With r2SCAN+rVV10, we obtain for Y8Pt3AsTe4 (R-3m) an average net Bader charge per Y atom of 1.76 e, an average net Bader charge per Pt atom of -2.21 e, an average net Bader charge per As atom of -1.91 e and an average net Bader charge per Te atom of -1.39 e.

With DFT (r2SCAN), we obtain for La₆MgS₁₄Sn₂ (P3, No. 143) an average net Bader charge per La atom of 1.96 e, an average net Bader charge per Mg atom of 1.69 e, an average net Bader charge per Sn atom of 1.60 e and an average net Bader charge per S atom of -1.19 e.

Calculations on Al₃B₄O₁₂Sr (R32, No. 155) with DFT (r2SCAN) yield an average net Bader charge per Sr atom of 1.65 e, an average net Bader charge per Al atom of 2.61 e, an average net Bader charge per B atom of 2.43 e and an average net Bader charge per O atom of -1.60 e.

With DFT (r2SCAN), we obtain for NbV6Mo5 (Cmmm) an average net Bader charge per Nb atom of 0.11 e, an average net Bader charge per V atom of 0.57 e and an average net Bader charge per Mo atom of -0.70 e.

Calculations on Y3SBr7 (P3m1) with r2SCAN+rVV10 yield an average net Bader charge per Y atom of 2.07 e, an average net Bader charge per S atom of -1.26 e and an average net Bader charge per Br atom of -0.71 e.

Calculations on Cl₄HgSn (C2/c, No. 15) with r2SCAN+rVV10 yield an average net Bader charge per Hg atom of 0.90 e, an average net Bader charge per Sn atom of 1.36 e and an average net Bader charge per Cl atom of -0.57 e.

With r2SCAN+rVV10, we obtain for Bi₃GaSe₆ (Cmc2₁, No. 36) an average net Bader charge per Bi atom of 1.21 e, an average net Bader charge per Ga atom of 1.07 e and an average net Bader charge per Se atom of -0.78 e.

Calculations on Sr3Fe2ScO9 (P-3m1) with r2SCAN+U yield an average net Bader charge per Sr atom of 1.63 e, an average net Bader charge per Fe atom of 1.98 e, an average net Bader charge per Sc atom of 2.04 e and an average net Bader charge per O atom of -1.21 e.

With DFT (r2SCAN), we obtain for PtSr₃Zn₃ (C2/m, No. 12) an average net Bader charge per Sr atom of 1.27 e, an average net Bader charge per Pt atom of -1.61 e and an average net Bader charge per Zn atom of -0.74 e.

With DFT (r2SCAN), we obtain for CN₂O₂Y₂ (P6₃/mmc, No. 194) an average net Bader charge per Y atom of 2.22 e, an average net Bader charge per C atom of 1.76 e, an average net Bader charge per O atom of -1.43 e and an average net Bader charge per N atom of -1.67 e.

Calculations on GaMgPdZn₂ (Cmcm, No. 63) with DFT (r2SCAN) yield an average net Bader charge per Mg atom of 1.58 e, an average net Bader charge per Pd atom of -1.27 e, an average net Bader charge per Zn atom of 0.00 e and an average net Bader charge per Ga atom of -0.30 e.

With DFT (r2SCAN), we obtain for CaHK₃O₈P₂ (C2/m, No. 12) an average net Bader charge per K atom of 0.87 e, an average net Bader charge per Ca atom of 1.65 e, an average net Bader charge per H atom of 0.64 e, an average net Bader charge per P atom of 3.86 e and an average net Bader charge per O atom of -1.58 e.

With DFT (r2SCAN), we obtain for Ag3RhF8 (C222) an average net Bader charge per Ag atom of 1.06 e, an average net Bader charge per Rh atom of 1.82 e and an average net Bader charge per F atom of -0.62 e.

With DFT (r2SCAN), we obtain for Ge₇Zr₁₀ (P3̄1m, No. 162) an average net Bader charge per Zr atom of 1.22 e and an average net Bader charge per Ge atom of -1.75 e.

Calculations on AsCr₂ (P4/nmm, No. 129) with DFT (r2SCAN) yield an average net Bader charge per Cr atom of 0.67 e and an average net Bader charge per As atom of -1.34 e.

With DFT (r2SCAN), we obtain for AgPd₉Pt₂ (P4/mmm, No. 123) an average net Bader charge per Pd atom of 0.03 e, an average net Bader charge per Pt atom of -0.22 e and an average net Bader charge per Ag atom of 0.14 e.

Calculations on Sc₃Sn₂Zr (P4̄m2, No. 115) with DFT (r2SCAN) yield an average net Bader charge per Sc atom of 1.33 e, an average net Bader charge per Zr atom of 0.15 e and an average net Bader charge per Sn atom of -2.07 e.

With r2SCAN+rVV10, we obtain for La2Os2Cl (P63/mmc) an average net Bader charge per La atom of 1.53 e, an average net Bader charge per Os atom of -1.09 e and an average net Bader charge per Cl atom of -0.87 e.

With DFT (r2SCAN), we obtain for BiO₄Rb₂Sb (C2, No. 5) an average net Bader charge per Rb atom of 0.84 e, an average net Bader charge per Bi atom of 1.71 e, an average net Bader charge per Sb atom of 1.79 e and an average net Bader charge per O atom of -1.30 e.

With DFT (r2SCAN), we obtain for Au₄CuMg₂Sn (R3̄m, No. 166) an average net Bader charge per Mg atom of 1.64 e, an average net Bader charge per Cu atom of 0.29 e, an average net Bader charge per Au atom of -1.00 e and an average net Bader charge per Sn atom of 0.44 e.

Calculations on BiO₆PoSr₂ (P2₁/c, No. 14) with DFT (r2SCAN) yield an average net Bader charge per Sr atom of 1.63 e, an average net Bader charge per Bi atom of 2.08 e, an average net Bader charge per Po atom of 2.46 e and an average net Bader charge per O atom of -1.30 e.

Calculations on GaMgScSn (Pmmm, No. 47) with DFT (r2SCAN) yield an average net Bader charge per Sc atom of 1.35 e, an average net Bader charge per Mg atom of 1.47 e, an average net Bader charge per Ga atom of -1.23 e and an average net Bader charge per Sn atom of -1.59 e.

Calculations on BHf₅In₃ (P6₃/mcm, No. 193) with DFT (r2SCAN) yield an average net Bader charge per Hf atom of 1.24 e, an average net Bader charge per In atom of -1.41 e and an average net Bader charge per B atom of -1.97 e.

Calculations on Ca₂Cu (Pnma, No. 62) with DFT (r2SCAN) yield an average net Bader charge per Ca atom of 1.19 e and an average net Bader charge per Cu atom of -2.38 e.